We ran HISS on PuPt₃ (space group P4/mmm) (remark: not the ground state) and found that its magnetic moment is 0.00 μ_B/atom. We ran DFT-r2SCAN on LuRbO₂ (space group R3̄m) (constrained to the LuAuO₂ lattice) and found that its calculated direct band gap is 0.488 eV.